Computed values

According to TASK, N-decorated O vacancy near the interface of amorphous SiO2 on amorphous InGaZnO4 (interface model 2) (0.5 Å into the amorphous SiO2 from interface 2) (remark: one site in one model; a metastable level in HSE06; includes a wider rearrangement of the stack; the same calculation in HSE06 missed its lab check) has an E(+2/+1) − EV, with EV of amorphous InGaZnO4 of 1.18 eV. According to hybrid DFT (HSE06), nitrogen substituting for oxygen near the interface of amorphous Al2O3 on amorphous InGaZnO4 (0.2 Å into the amorphous InGaZnO4 from interface 1) (remark: one site in one model; the glass itself may hold the carrier; includes a wider rearrangement of the stack; an unsure charge correction; its depth differs with its charge; this method missed its lab check) has an E(+7/+5) − EV, with EV of amorphous InGaZnO4 of 0.25 eV. At the hybrid DFT (HSE06) level, indium substituting for hafnium near the interface of amorphous HfO2 on amorphous InGaZnO4 (0.4 Å into the amorphous HfO2 from interface 1, at a site bonded to 6 O) (remark: one site in one model; includes a wider rearrangement of the stack; involves a charge at which the stack's own anions bond to each other; not converged with the cell's size; this method missed its lab check) shows an E(+1/-1) − EV, with EV of amorphous InGaZnO4 of 1.57 eV, a (+1/-1) charge transition level below the CBM of amorphous InGaZnO4 of 1.06 eV, an E(+1/-1) − EV, with EV of amorphous HfO2 of 1.29 eV and a (+1/-1) charge transition level below the CBM of amorphous HfO2 of 4.26 eV.